Co4Al3Ga5 (P-43m) / r2SCAN / average DOS within approximately ±0.4 eV of the Fermi level 0.595 states/eV per atom
Ti$_4$ZnGa$_{11}$ (P4mm, tetragonal), point defect $\mathrm{Hf_{Ti}}$ (site 2 of 4), Hf doping level: 25% / r2SCAN+SOC / average DOS within approximately ±0.4 eV of the Fermi level 0.271 states/eV per atom
RaN$_2$ (C2/c, monoclinic) / PET-MAD-S 1.6 (machine-learned potential) / mean atomic volume 20.5 Å3/atom
BaPb$_2$I$_6$ (R$\bar{3}$m, rhombohedral), point defect $\mathrm{V_{I}}^{0}$ (site 3 of 3), 36-atom simulation cell, with respect to the elemental phases / r2SCAN+D3(BJ) (remark: doubtful: it includes the strain energy of another functional's geometry) / formation energy E$_f$ 3.80 eV
(1 0 0)-oriented Ni$_5$Al$_3$ surface (Pbam, orthorhombic), 4.9 Å slab / BLYP / average DOS within approximately ±0.2 eV of the Fermi level 0.742 states/eV per atom
(11$\bar{2}$0)-oriented HgGeS surface (P3m1, trigonal), 7.1 Å slab / r2SCAN / E$_{vac}$ − E$_{CBM}$ 4.15 eV
CsNaPbF6 (P312) / HSE06 / calculated maximum bandgap in the neighbourhood of the Fermi energy 5.916 eV / calculated energy separation between the highest filled and lowest empty states 5.916 eV
(1 0 0)-oriented Y$_2$ZnSn surface (P2$_1$/m, monoclinic), 11.2 Å slab / LDA (remark: doubtful: it includes the strain energy of another functional's geometry) / surface energy 1.33 J m-2